First-principles data

KCrH2F6 [C2/c] was studied in r2SCAN+U, where its volume equals 13.0 Å3/atom.